Computed values

tetragonal Ni3ZnGa2 (P4/mmm, no. 123)
functional: DFT (r2SCAN)
worst-axis resistivity scaling figure of merit ρ0 × λ: 8.09 ×10⁻¹⁶ Ω m²

triclinic C13H14BrNO2S2 (P-1, no. 2)
functional: r2SCAN+rVV10
hull distance: 286 meV atom⁻¹
cohesive energy: 4.65 eV per atom
theoretical density: 1.71 g/cm3